First-principles data

- BaLaCuS4 [I4mm]: MACE-MPA-0 (machine-learned potential) formation energy from the elements -1.38 eV atom⁻¹
- LaAg3In2 [Cmmm, No. 65]: SOGGA formation energy from the elements -0.32 eV atom⁻¹
- La3Tl2Ga [P-3m1, No. 164]: LDA formation energy from the elements -0.50 eV atom⁻¹
- ScAuO2 [P63/mmc, No. 194]: RPA@r²SCAN formation energy from the elements -2.41 eV atom⁻¹
- TiSb2Rh9 [P-3m1]: r²SCAN+SOC formation energy from the elements -0.39 eV atom⁻¹
- ordered Hf0.75Zr0.25N [Pmm2, No. 25]: PET-OMAD-S (machine-learned potential) formation energy from the elements -1.92 eV atom⁻¹
- Ba2SrWO6 [Fm-3m, No. 225]: PBEsol formation energy from the elements -2.80 eV atom⁻¹
- B4P2NSb [P-4m2]: PET-OMat-S (machine-learned potential) formation energy from the elements 0.09 eV atom⁻¹
- ScAgSe2 [C2/m]: PET-OMAD-S (machine-learned potential) formation energy from the elements -1.10 eV atom⁻¹
- Zn2Pb2BiAsSb2 [P1, No. 1]: SG4 formation energy from the elements 0.16 eV atom⁻¹
- Ca2TaNO3 [Cmcm, No. 63]: SCAN (remark: doubtful: it includes the strain energy of another functional's geometry) formation energy from the elements -2.83 eV atom⁻¹
- CaBi2TiO6 [R3, No. 146]: r²SCAN+D3(BJ)-ATM formation energy from the elements -2.34 eV atom⁻¹